HISS predicts that an O vacancy near the nitrided SiO2/4H-SiC interface (polar faces) (0.6 Å into the amorphous SiO2 from interface 2, the C face, (000-1), of 4H-SiC against nitrided SiO2, total charge 0, reaction: Si-C + H2 → Si-H + H-C) (remark: one path at one site in one model; the reactants have a lower arrangement; not checked against measurements) has an E_a,fwd of 2.01 eV and an energy change of the reaction (products minus reactants) of -0.78 eV. HISS predicts that a regular Si-O bond near the interface of SiO2 on Si0.75Ge0.25(001) strained to Si (0.6 Å into the Si0.75Ge0.25 from interface 1, total charge 0, reaction: Si-O + NH3 → Si-NH2 + H-O) (remark: one path at one site in one model; the bonds that change differ from those named; not checked against measurements) has an E_a,fwd of 1.84 eV, a reverse barrier of 0.31 eV and an energy change of the reaction (products minus reactants) of 1.53 eV. r²SCAN+rVV10 predicts that oxygen vacancy near the interface of silicon (110) with SiO2 (0.1 Å into the Si from interface 1, total charge 0, reaction: Si-Si + H2 → Si-H + H-Si) (remark: one path at one site in one model; not checked against measurements) has an E_a,fwd of 2.20 eV, a reverse barrier of 2.39 eV and an energy change of the reaction (products minus reactants) of -0.19 eV.